compound & space group & theory & result \\
\hline
C1 Ni2 V4 & Fd-3m & r2SCAN & V 3d PDOS per atom integrated over occupied states 3.9; normalized first moment of the occupied V 3d projected density of states about E_F -2.20 eV; Ni 3d PDOS per atom integrated over occupied states 8.7; normalized first moment of the occupied Ni 3d projected density of states about E_F -2.67 eV; C 2p PDOS per atom integrated over occupied states 3.4; normalized first moment of the occupied C 2p projected density of states about E_F -4.35 eV \\
Gd2 O5 Re1 & P4/n & r2SCAN & Gd 5d PDOS per atom integrated over occupied states 1.1; centre of gravity of the occupied Gd 5d states with respect to the top of the valence band -3.90 eV; Gd 4f PDOS per atom integrated over occupied states 7.1; centre of gravity of the occupied Gd 4f states with respect to the top of the valence band -3.55 eV; Re 5d PDOS per atom integrated over occupied states 4.6; centre of gravity of the occupied Re 5d states with respect to the top of the valence band -4.59 eV \\
C12H26Br2CaN6O8 & P-1 & r2SCAN+rVV10 & C 2p PDOS per atom integrated over occupied states 2.6; centre of gravity of the occupied C 2p states with respect to the top of the valence band -5.46 eV; O 2p PDOS per atom integrated over occupied states 4.9; centre of gravity of the occupied O 2p states with respect to the top of the valence band -4.02 eV; N 2p PDOS per atom integrated over occupied states 3.7; centre of gravity of the occupied N 2p states with respect to the top of the valence band -5.87 eV \\
Ir1 La3 Pt1 Rh1 Sn3 & P-6 & r2SCAN & Sn 5p PDOS per atom integrated over occupied states 2.7; normalized first moment of the occupied Sn 5p projected density of states about E_F -2.66 eV \\
C20H12F4N2 & P21/c & r2SCAN+rVV10 & C 2p PDOS per atom integrated over occupied states 2.7; centre of gravity of the occupied C 2p states with respect to the top of the valence band -5.28 eV; H 1s PDOS per atom integrated over occupied states 0.7; centre of gravity of the occupied H 1s states with respect to the top of the valence band -6.24 eV; N 2p PDOS per atom integrated over occupied states 3.5; centre of gravity of the occupied N 2p states with respect to the top of the valence band -3.66 eV \\
Y12Ni6Pd & Im-3 & r2SCAN & Y 4d PDOS per atom integrated over occupied states 2.1; normalized first moment of the occupied Y 4d projected density of states about E_F -1.54 eV; Ni 3d PDOS per atom integrated over occupied states 8.9; normalized first moment of the occupied Ni 3d projected density of states about E_F -2.01 eV; Pd 4d PDOS per atom integrated over occupied states 9.4; normalized first moment of the occupied Pd 4d projected density of states about E_F -2.66 eV \\
Gd1 Se4 Tl1 & P4/nbm & r2SCAN+rVV10 & Se 4p PDOS per atom integrated over occupied states 4.3; centre of gravity of the occupied Se 4p states with respect to the top of the valence band -3.16 eV \\
Am1 O6 Sr2 V1 & Fm-3m & r2SCAN & O 2p PDOS per atom integrated over occupied states 4.9; normalized first moment of the occupied O 2p projected density of states about E_F -4.11 eV \\
K3 Se3 Zr1 & C2/m & r2SCAN+rVV10 & K 3p PDOS per atom integrated over occupied states 6.0; centre of gravity of the occupied K 3p states with respect to the top of the valence band -15.48 eV; Zr 4d PDOS per atom integrated over occupied states 3.0; Se 4p PDOS per atom integrated over occupied states 5.0; centre of gravity of the occupied Se 4p states with respect to the top of the valence band -3.41 eV \\
Sc1 Y1 Zn3 & C2/m & r2SCAN & Y 4d PDOS per atom integrated over occupied states 2.5; normalized first moment of the occupied Y 4d projected density of states about E_F -1.77 eV; Sc 3d PDOS per atom integrated over occupied states 2.2; normalized first moment of the occupied Sc 3d projected density of states about E_F -1.49 eV; Zn 3d PDOS per atom integrated over occupied states 9.9; normalized first moment of the occupied Zn 3d projected density of states about E_F -7.40 eV \\
Co1 Cu1 Hf1 Ni1 & Pmmm & r2SCAN & Cu 3d PDOS per atom integrated over occupied states 9.6; normalized first moment of the occupied Cu 3d projected density of states about E_F -4.05 eV \\
Al1 Ga2 Ir2 Ni1 Zr3 & Amm2 & r2SCAN & Zr 4d PDOS per atom integrated over occupied states 3.0; normalized first moment of the occupied Zr 4d projected density of states about E_F -2.79 eV; Ni 3d PDOS per atom integrated over occupied states 8.9; normalized first moment of the occupied Ni 3d projected density of states about E_F -2.19 eV; Ir 5d PDOS per atom integrated over occupied states 8.0; normalized first moment of the occupied Ir 5d projected density of states about E_F -3.25 eV \\
Cu4 Nb1 Ti1 & Immm & r2SCAN & Ti 3d PDOS per atom integrated over occupied states 3.0; normalized first moment of the occupied Ti 3d projected density of states about E_F -1.75 eV; Nb 4d PDOS per atom integrated over occupied states 4.6; normalized first moment of the occupied Nb 4d projected density of states about E_F -2.29 eV; Cu 3d PDOS per atom integrated over occupied states 9.7; normalized first moment of the occupied Cu 3d projected density of states about E_F -3.31 eV \\
H8 O8 P2 & Pccn & r2SCAN+rVV10 & H 1s PDOS per atom integrated over occupied states 0.4; centre of gravity of the occupied H 1s states with respect to the top of the valence band -7.86 eV; P 3p PDOS per atom integrated over occupied states 1.5; centre of gravity of the occupied P 3p states with respect to the top of the valence band -5.33 eV; O 2p PDOS per atom integrated over occupied states 5.0; centre of gravity of the occupied O 2p states with respect to the top of the valence band -3.69 eV \\
Cu2 S3 Ti1 & P21/m & r2SCAN+rVV10 & Cu 3d PDOS per atom integrated over occupied states 9.6; centre of gravity of the occupied Cu 3d states with respect to the top of the valence band -2.91 eV; Ti 3d PDOS per atom integrated over occupied states 2.8; centre of gravity of the occupied Ti 3d states with respect to the top of the valence band -3.20 eV; S 3p PDOS per atom integrated over occupied states 4.7; centre of gravity of the occupied S 3p states with respect to the top of the valence band -3.76 eV \\
Al1 Ca2 Ga1 Ir2 & Ibam & r2SCAN & Ir 5d PDOS per atom integrated over occupied states 8.5; normalized first moment of the occupied Ir 5d projected density of states about E_F -2.38 eV; Ga 4s PDOS per atom integrated over occupied states 1.2; normalized first moment of the occupied Ga 4s projected density of states about E_F -6.81 eV; Ga 4p PDOS per atom integrated over occupied states 2.2; normalized first moment of the occupied Ga 4p projected density of states about E_F -3.80 eV \\